Calculated properties

Calculations on F on O's site next to La on Hf's site in HfSiO4 [I41/amd] (charge -1, spin 1/2, about Cs symmetry, nucleus: La with 7 O at 2.31 to 2.46 Å and 1 F at 2.42 Å, part of the defect, 4.18 Å from the atom with the most spin) with DD-PBE0 on HSE06 geometries (remark: this charge is never the stable one; the isotropic part lacks core polarization) yield an isotropic part of the ¹³⁹La hyperfine tensor of 0.18 MHz and a lanthanum-139 axial hyperfine parameter b (with A∥ = a + 2b) of 0.05 MHz.

Calculations on $\mathrm{Y_{Al}}$–$\mathrm{N_{i}}$ in wurtzite AlN [P6$_{3}$mc] (charge 0, spin 1/2, about Cs symmetry, nucleus: Al with 4 N at 1.85 to 1.90 Å, 4.41 Å from the atom with the most spin, mean of 2 alike) with DD-PBE0 on HSE06 geometries yield a quadrupole coupling constant C$_{Q}$(²⁷Al) of 2.77 MHz and a Voronoi spin population of the atom of 0.001 electrons.

With HSE06 ΔSCF on r2SCAN+rVV10 geometries, we obtain for a surface Al atom (bonded to 3 O, and to C of the adsorbate; 0.4 Å above the adsorbate-free surface's top heavy atom) beside intact adsorbed AlMeCl2 on clean (0001)-oriented α-Al$_{2}$O$_{3}$ surface (adsorbed at an areal density of 0.73/nm²) (remark: its lab check passed, but had no case like this) an Al 2p3/2 CLS relative to the substrate component of 0.42 eV.

With HISS, we obtain for $\mathrm{C_{Si}}$–$\mathrm{In_{Si}}$ in diamond cubic Si [Fd$\bar{3}$m] (total magnetization (μB): 1 for q = 0, 0 for q = -1) (remark: this method missed its lab check) an ε(−/0) − E$_{v}$ of 0.18 eV and an E$_{c}$ − ε(−/0) of 1.24 eV.

With HSEsol, we obtain for $\mathrm{F_{O}}$–$\mathrm{V_{Be}}$ in wurtzite BeO [P6$_{3}$mc] (ground-state configuration in each charge state) (remark: the spin is unsure; not checked against measurements) an ε(0/+) − E$_{v}$ of 1.14 eV, a d(E$_{T}$ − E$_{V}$)/dp, +1/0 level of 1 meV/GPa and a pressure dependence of the (+1/0) level depth below E$_{C}$, d(E$_{C}$ − E$_{T}$)/dP of 48 meV/GPa.

Calculations on atomic nickel adsorbed on suspended monolayer 2H-MoS$_{2}$ subjected to 4% equibiaxial tension with dielectric-dependent range-separated hybrid r2SCAN (remark: such values missed their lab check) yield an ε(0/+) − E$_{v}$ of 0.30 eV, an E$_{c}$ − ε(0/+) of 1.46 eV and a vacuum-referenced (+1/0) charge transition level of -6.06 eV.

Calculations on a single Cl atom inserted into amorphous Ru$_{70}$Ta$_{30}$ (in one cell, at the highest saddle of the easiest endless path, with nearby atoms Ru 2.29, Ru 2.37, Ta 2.38, Ta 2.42, Ru 2.48, Ru 2.68, Ta 3.01 Å away) with r²SCAN (remark: a learned potential made the glass) yield a Bader charge Q$_{B}$ of chlorine of -0.78 e, an approximate partial atomic volume of chlorine of 16.7 Å³ and a largest displacement of any host atom (here Ru) of 0.77 angstrom.

Calculations on an O atom (neighbours In at 2.12 Å (which has 6 O), In at 2.13 Å (6 O), In at 2.21 Å (6 O), In at 2.26 Å (6 O)) in a-InGaZnO (In:Ga:Zn = 2:1:3) (defect-free quenched configuration #7, spectral broadening 1 eV, measured ZnO peak used as the energy calibration standard) with r2SCAN with a full core hole (remark: not checked against measurements; a learned potential made the glass) yield an oxygen K-edge photoabsorption cross section at peak 1 of 3 of 1.22 Mb, an O K-edge XANES peak height (absolute cross section, 2nd of 3 peaks) of 0.84 Mb and an oxygen K-edge X-ray absorption cross section at peak 3 of 3 of 0.71 Mb.